At the DFT (r2SCAN) level, MgCr₂Te₄ (Fd3̄m) shows a density of 5.40 g/cm³, an energy above competing phases of 11 meV/atom and a cohesive energy of 3.16 eV/atom.

According to DFT (r2SCAN), YMg4Pd (Pmma) has a density of 3.63 g/cm³, an energy above competing phases of 16 meV/atom, a cohesive energy of 2.86 eV/atom and a states at Fermi level of 0.51 per eV per atom.

At the DFT (r2SCAN) level, MgMnGe (P4/nmm) shows a density of 4.79 g/cm³, an energy above competing phases of -36 meV/atom, a cohesive energy of 3.24 eV/atom and a states at Fermi level of 0.29 per eV per atom.

At the DFT (r2SCAN) level, double perovskite Ba₂LuNbO₆ shows a density of 7.19 g/cm³, an energy above competing phases of -85 meV/atom and a cohesive energy of 6.60 eV/atom.

According to r2SCAN+rVV10, La4Sb2Te (I4/mmm) has a density of 6.55 g/cm³, an energy above competing phases of 24 meV/atom, a cohesive energy of 5.00 eV/atom and a states at Fermi level of 0.67 per eV per atom.

At the r2SCAN+rVV10 level, MgSb₄Se₇ (C2/m) shows a density of 5.47 g/cm³, an energy above competing phases of 12 meV/atom and a cohesive energy of 3.12 eV/atom.

At the DFT (r2SCAN) level, WRu₇ (P6̄m2) shows a density of 13.43 g/cm³, an energy above competing phases of -5 meV/atom, a cohesive energy of 6.54 eV/atom and a states at Fermi level of 0.76 per eV per atom.

According to DFT (r2SCAN), D022 NbNi₃ has a density of 9.27 g/cm³, an energy above competing phases of 8 meV/atom, a cohesive energy of 5.35 eV/atom and a states at Fermi level of 0.38 per eV per atom.

According to DFT (r2SCAN), ZrWRe (Imma) has a density of 14.23 g/cm³, an energy above competing phases of 2 meV/atom, a cohesive energy of 7.36 eV/atom and a states at Fermi level of 0.56 per eV per atom.

At the DFT (r2SCAN) level, CaRh₂Si (Pnma) shows a density of 6.87 g/cm³, an energy above competing phases of 116 meV/atom, a cohesive energy of 5.15 eV/atom and a states at Fermi level of 0.42 per eV per atom.

According to DFT (r2SCAN), Sc₂PtGe (P2₁/m) has a density of 7.76 g/cm³, an energy above competing phases of -26 meV/atom and a states at Fermi level of 0.12 per eV per atom.

At the r2SCAN+rVV10 level, Hf₃PSe₃ (I4₁32) shows a density of 9.10 g/cm³, an energy above competing phases of -32 meV/atom and a cohesive energy of 6.03 eV/atom.

According to DFT (r2SCAN), Zr₂InC MAX phase (P6₃/mmc) has a density of 6.98 g/cm³, an energy above competing phases of -36 meV/atom, a cohesive energy of 6.18 eV/atom and a states at Fermi level of 0.26 per eV per atom. In the lab, it shows a density of 7.1 g/cm³.

At the r2SCAN+U level, Y₃VO₆ (Cmc2₁) shows a density of 5.13 g/cm³ and an energy above competing phases of 70 meV/atom.

At the r2SCANh level, TiMoN₂ (Pmmn) shows a density of 7.46 g/cm³ and an energy above competing phases of 35 meV/atom.

At the DFT (r2SCAN) level, ScPtBi (F-43m) shows a density of 10.92 g/cm³, an energy above competing phases of -164 meV/atom, a cohesive energy of 5.04 eV/atom and a states at Fermi level of 0.01 per eV per atom.

At the r2SCAN+rVV10 level, Ba8In8O19 (Cm) shows a density of 6.42 g/cm³, an energy above competing phases of 22 meV/atom and a cohesive energy of 5.00 eV/atom.

At the r2SCAN+rVV10 level, chalcopyrite AgAlS₂ shows a density of 3.94 g/cm³, an energy above competing phases of -61 meV/atom and a cohesive energy of 4.17 eV/atom. When it is measured, the density is 3.94 g/cm³ (chalcopyrite).

According to DFT (r2SCAN), AgMgGaTe₃ (I4̄2d) has a density of 5.11 g/cm³, an energy above competing phases of 15 meV/atom and a cohesive energy of 2.94 eV/atom.

According to DFT (r2SCAN), Zr₈ON₂ (C2/m) has a density of 6.62 g/cm³, an energy above competing phases of 8 meV/atom, a cohesive energy of 6.57 eV/atom and a states at Fermi level of 0.52 per eV per atom.

According to DFT (r2SCAN), CdP₂ (Pna2₁) has a density of 4.13 g/cm³, an energy above competing phases of -45 meV/atom and a cohesive energy of 2.82 eV/atom. Experiment gives it a density of 4.18 g/cm³ (α, single crystal, X-ray).

According to DFT (r2SCAN), Ba₄Ti₃O₁₀ (Fmm2) has a density of 5.95 g/cm³, an energy above competing phases of 4 meV/atom and a cohesive energy of 6.32 eV/atom.

At the DFT (r2SCAN) level, Sc₄Hf₃O₁₂ (P1̄) shows a density of 6.83 g/cm³, an energy above competing phases of 15 meV/atom and a cohesive energy of 7.46 eV/atom.

At the DFT (r2SCAN) level, Al2SnO5 (P-1) shows a density of 4.96 g/cm³, an energy above competing phases of 128 meV/atom and a cohesive energy of 5.72 eV/atom.

At the DFT (r2SCAN) level, SrMg₂Cu₉ (P6₃/mmc) shows a density of 6.63 g/cm³, an energy above competing phases of 3 meV/atom, a cohesive energy of 3.44 eV/atom and a states at Fermi level of 0.36 per eV per atom.

At the DFT (r2SCAN) level, Zn₂SnO₄ (R3̄) shows a density of 5.75 g/cm³, an energy above competing phases of 125 meV/atom and a cohesive energy of 4.12 eV/atom. As measured, Zn2SnO4 (spinel, Fd-3m) has a density of 6.393 g/cm³ (X-ray density).

According to r2SCAN+rVV10, Th₆PtC₄ (Cmcm) has a density of 11.65 g/cm³, an energy above competing phases of -10 meV/atom, a cohesive energy of 7.40 eV/atom and a states at Fermi level of 0.73 per eV per atom.

At the DFT (r2SCAN) level, V6SiAs (Pm-3) shows a density of 6.56 g/cm³, an energy above competing phases of -6 meV/atom, a cohesive energy of 4.97 eV/atom and a states at Fermi level of 1.11 per eV per atom.

According to DFT (r2SCAN), Zr₂SbO₂ (I4/mmm) has a density of 7.07 g/cm³, an energy above competing phases of 74 meV/atom, a cohesive energy of 6.42 eV/atom and a states at Fermi level of 0.30 per eV per atom.

According to vdW-DF-cx, SbTeSe₄ (P2/m) has a density of 5.96 g/cm³, an energy above competing phases of 33 meV/atom and a states at Fermi level of 0.34 per eV per atom.

According to DFT (r2SCAN), half-Heusler MgCuSn has a density of 5.83 g/cm³, an energy above competing phases of -34 meV/atom, a cohesive energy of 3.13 eV/atom and a states at Fermi level of 0.32 per eV per atom.

At the DFT (r2SCAN) level, Cu₂MnTe₃ (Fdd2) shows a density of 5.85 g/cm³, an energy above competing phases of 64 meV/atom, a cohesive energy of 3.17 eV/atom and a states at Fermi level of 0.70 per eV per atom.